Calculated properties

MgCN2 (magnesium cyanamide) [I-42d] by r2SCAN meta-GGA => basal-plane hole effective mass 6.9 m0, effective mass of holes in the c direction 2.2 m0